formula & symmetry & case & theory & density of states within about 0.4 eV of the Fermi energy [states/eV per atom] \\
\hline
IrSn & P-3m1 & Hf substitutional on Sn, 1 out of 18 & LDA & 0.441 \\
Ti3Mo3Ru7 & R3m & Hf substitutional on Mo (next to 4 Mo and 12 Ru), 1 out of 12 & HSE06 & 0.802 \\